Calculated properties

## rhombohedral lanthanum nickel manganite [R3̄, #148], at 600 kelvin
r2SCAN+U results
a-axis lattice thermal conductivity: 1.4 W/m-K
lattice thermal conductivity along the b axis: 1.4 W/m-K
lattice thermal conductivity κl in the c direction: 1.6 W/m-K

## KLaP₂S₆ [P2₁/c, #14], at 600 kelvin
r²SCAN results
phonon thermal conductivity (κph): 0.65 W/m-K
phonon thermal conductivity of the isotopically pure crystal: 0.65 W/m-K
lattice contribution to the thermal conductivity with 100 nm grains: 0.58 W/m-K
phonon thermal diffusivity Dph: 0.41 mm²/s
CV per unit volume: 1.60 MJ/(m³ K)
heat-capacity-weighted mean anharmonic linewidth relative to frequency (%): 5.6

## Cu2CdSiTeSe3 [Cm], at 300 K
r²SCAN results
a-axis lattice thermal conductivity: 3.3 W/m-K
lattice thermal conductivity along the b axis: 3.4 W/m-K
lattice thermal conductivity κl in the c direction: 3.0 W/m-K

## Ca₂Si₅N₈ [Cc, #9], at 600 kelvin
r²SCAN results
phonon thermal conductivity (κph): 3.7 W/m-K
phonon thermal conductivity of the isotopically pure crystal: 3.7 W/m-K
lattice contribution to the thermal conductivity with 100 nm grains: 3.1 W/m-K
phonon thermal diffusivity Dph: 1.3 mm²/s
CV per unit volume: 2.93 MJ/(m³ K)
heat-capacity-weighted mean anharmonic linewidth relative to frequency (%): 2.6